the niobium iron germanide NbFeGe [P4/nmm] was studied in DFT-r2SCAN, where its worst-axis resistivity scaling figure of merit ρ_0 × λ equals 33.5 ×10⁻¹⁶ Ω m².

the bismuth thorium nitride BiTh₂N₂ [I4/mmm] was studied in DFT-r2SCAN, where its mean atoms-in-molecules (AIM) charge on Bi equals -1.14 e, its mean atoms-in-molecules (AIM) charge on Th equals 2.30 e and its mean atoms-in-molecules (AIM) charge on N equals -1.73 e.

the sodium copper thorium selenide NaCuThSe₃ [Cmcm] was studied in r2SCAN+rVV10 shifted to the HSE06 gap, where its theoretical onset energy in excess of the band gap E_g equals 0.37 eV, its optical absorption edge at 10 μm⁻¹ (direct transitions only) equals 3.37 eV, its direct optical absorption coefficient α at λ = 589 nm equals 0.00 per μm and its ideal solar cell efficiency for a 0.5 μm thick absorber with direct absorption only equals 7.8 %.

the Mg-Hf-Pt compound Mg₃HfPt₂ [Pmc2₁] was studied in DFT-r2SCAN, where its mean atoms-in-molecules (AIM) charge on Mg equals 1.54 e, its mean atoms-in-molecules (AIM) charge on Hf equals 1.67 e and its mean atoms-in-molecules (AIM) charge on Pt equals -3.15 e.

Within DFT-r2SCAN, the magnesium iridium boride Mg₂Ir₂B [Cmmm] is found to have a DOS(E_F) (with SOC) of 0.17 per eV per atom and a binding energy per atom relative to free atoms (SOC included) of 4.98 eV atom⁻¹.

the thallium indium aluminum selenide Tl₂InAlSe₄ [C2] was studied in r2SCAN+rVV10, where its density of states effective mass for electrons equals 1.8 m₀, its effective density of states in the conduction band at room temperature equals 6e+19 cm^-3, its splitting between the lowest and second-lowest conduction bands equals 0.46 eV, its hole effective mass equals 0.68 m₀, its valence-band density-of-states effective mass equals 1.1 m₀ and its effective density of states for holes at room temperature equals 2.7e+19 cm^-3.

the manganese tungsten silicide Mn₂WSi [P4/mmm] was studied in DFT-r2SCAN, where its shortest Mn–Si distance equals 2.47 Å and its shortest Mn–W distance equals 2.53 Å.

Within DFT-HSE06, AgVP2Se6 [P1] is found to have a theoretical minimum direct band gap of 1.57 eV.

Within DFT-r2SCAN, the 121Sb nuclear gamma resonance (NGR) spectrum of cobalt nickel antimonide CoNi₂Sb₆ [P3̄1m] is found to have a Sb IS vs. InSb of -0.74 mm/s, a Mössbauer quadrupole coupling of antimony of -8.59 mm/s, a Sb-site V_zz of 19.6 ×10²¹ V/m² and an antimony electric field gradient (EFG) asymmetry parameter of 0.40.

the niobium nickel telluride Nb₂NiTe₅ [Cmcm] was studied in r2SCAN+rVV10, where its Ni-site V_zz equals -3.79 ×10²¹ V/m², its nickel electric field gradient (EFG) asymmetry parameter equals 0.40, its unsigned quadrupole coupling constant (QCC) of Ni equals 14.8 MHz, its position of the highest-frequency peak in the nickel NQR spectrum equals 7.61 MHz, its Nb-site V_zz equals -4.44 ×10²¹ V/m² and its niobium electric field gradient (EFG) asymmetry parameter equals 0.33.

the sodium molybdenum oxide Na₂MoO₄ [Fddd] was studied in DFT-HSE06, where its theoretical minimum direct band gap equals 5.69 eV and its theoretical band gap with SOC equals 5.66 eV. Experimentally, Na2MoO4 (Fd-3m) has an optical gap of 4.57 eV (absorption edge from [F(R)hv]^2 plot, UV-Vis diffuse reflectance).

Within DFT-r2SCAN, the yttrium aluminum sulfide Y₄AlS₃ [Cmmm] is found to have an interband part of Im ε(ω) at a photon energy of 3 eV of 6.6 and an interband part of Im ε(ω) at a photon energy of 5 eV of 5.2.